First-principles data

| formula | space group | case | method | remark | mean ε_trans [%] |
|---|---|---|---|---|---|
| MgCd₂Hg₃Se₆ | P3m1 | +2% uniaxial strain along [1-100] | PBEsol | - | -0.750 |
| octalithium plumbate (Li₈PbO₆) | R3̄ | +0.8% uniaxial strain along [0001] | PBEsol | - | -0.177 |
| CrCuSeTe | P3m1 | +0.8% uniaxial strain along [0001] | PBEsol | doubtful | -0.311 |
| silicon carbide (SiC) | P3m1 | +2% uniaxial strain along [0001] | PBEsol | - | -0.171 |
| ordered Hf₀.₅Ti₀.₅N | P4/mmm | -1.6% uniaxial strain along [110] | PBEsol | - | 0.242 |
| MgSnAs₂ | R3m | -1.5% uniaxial strain along [0001] | PBE | - | 0.302 |
| ordered AlAs₀.₅Sb₀.₅ | P3m1 | -1% uniaxial strain along [0001] | PBE | - | 0.191 |
| InCu7O4 | P2/m | +2% uniaxial strain along [001] | PBEsol | - | -1.121 |
| Ni6Al7In2 | R3 | -1.2% uniaxial strain along [1-100] | PBE | - | 0.313 |
| Gd2O2Se | P-3m1 | +1.5% uniaxial strain along [0001] | PBEsol | - | -0.392 |
| GeSiO4 | I41md | +1.5% uniaxial strain along [001] | PBEsol | - | -0.492 |
| MgSiO3 | R3c | -3% uniaxial strain along [0001] | PBE | - | 0.547 |
| AlCu | P6̄m2 | -2% uniaxial strain along [1-100] | PBEsol | - | 0.686 |
| MoSTe | R3m | -1% uniaxial strain along [1-100] | r²SCAN+D3(BJ) | - | 0.222 |
| Sr₃Ti₂SnO₉ | P4/mmm | -0.8% uniaxial strain along [001] | PBEsol | - | 0.184 |
| Mg2AsCl | R3m | +0.75% uniaxial strain along [0001] | PBE | - | -0.102 |
| AuCuSn₂ | P3̄m1 | +3% uniaxial strain along [0001] | PBEsol | - | -0.855 |
| Sn₇Ge₃Si₂ | P3m1 | -0.8% uniaxial strain along [1-100] | PBE | - | 0.376 |
| Bi₂Se | P3̄m1 | +2.4% uniaxial strain along [11-20] | PBE+D3(BJ) | - | -0.827 |
| Au₃CdPb | P3m1 | -1.5% uniaxial strain along [11-20] | PBEsol | - | 0.742 |
| SrCaPt₃O₈ | R3m | -2.4% uniaxial strain along [11-20] | PBE | - | 0.840 |
| 10H-zinc sulfide | P6₃mc | -2.4% uniaxial strain along [0001] | PBE | - | 0.576 |
| TaWTi₂N₄ | P3m1 | +0.8% uniaxial strain along [0001] | PBEsol | - | -0.204 |
| Cu₈O₃S | P4̄2m | -1% uniaxial strain along [110] | PBEsol | - | 0.500 |
| ordered InTe₀.₁₂₅S₀.₃₇₅Se₀.₅ | P3m1 | +2% uniaxial strain along [1-100] | r²SCAN+D3(BJ) | - | -0.548 |
| ordered Mg₀.₂₅Zn₀.₇₅O | P3m1 | -3% uniaxial strain along [0001] | PBE | - | 0.956 |
| ordered Al₀.₇₅In₀.₂₅N | I4/mmm | +2.4% uniaxial strain along [001] | PBEsol | - | -0.676 |
| LaNi₄Cu | P6̄m2 | +1% uniaxial strain along [0001] | PBEsol | - | -0.303 |
| Al₅N₂PAs₂ | R3m | -0.8% uniaxial strain along [0001] | PBE | - | 0.234 |
| WVSe₄ | P6̄m2 | -2.25% uniaxial strain along [1-100] | PBE+D3(BJ) | - | 0.451 |
| Ga₂AlAs₃ | I4̄m2 | +1% uniaxial strain along [110] | PBE | - | -0.302 |
| ordered Cd₀.₅Zn₀.₅S₀.₇₅Se₀.₂₅ | P3m1 | +0.5% uniaxial strain along [0001] | PBEsol | - | -0.175 |